r²SCAN+rVV10 predicts that YInB2N4 (Cm, #8) has a calculated smallest direct gap of 1.043 eV.

HSE06@PBE gives berlinite AlPO4 (P3121) (+1% biaxial strain in the (0001) plane) a calculated smallest direct gap of 7.423 eV.